First-principles data

1. HfZrO4 [Pc], vacancy of O next to interstitial H, polar orthorhombic phase, Hf and Zr in alternate (001) planes, charge -2, spin 1/2, on the O site with 1 Hf and 2 Zr at a mean 2.11 Å, about C1 symmetry, nucleus: Zr with 1 H at 1.99 Å and 6 O at 2.12 to 2.48 Å, with the most spin: HSE06 (remark: hardly checked against measurements for such a metal; much of the isotropic part may be the PAW potential's error; the isotropic part is numerically unsure by about 3 MHz; the orbital term is left out, and may be large; the isotropic part lacks core polarization) principal ⁹¹Zr hyperfine value (smallest in size) -35.2 MHz, principal ⁹¹Zr hyperfine value (middle in size) -49.1 MHz, principal ⁹¹Zr hyperfine value (largest in size) -82.8 MHz
2. monoclinic ZrO2 [P21/c, monoclinic], carbon interstitial (C_i), charge +3, spin 1/2, about C1 symmetry, nucleus: Zr with 7 O at 2.02 to 2.37 Å, 4.56 Å from the atom with the most spin: HSE06 (remark: this charge is never the stable one; the isotropic part is numerically unsure by about 3 MHz; the isotropic part lacks core polarization) principal ⁹¹Zr hyperfine value (smallest in size) -6.88 MHz, principal ⁹¹Zr hyperfine value (middle in size) -6.94 MHz, principal ⁹¹Zr hyperfine value (largest in size) -9.72 MHz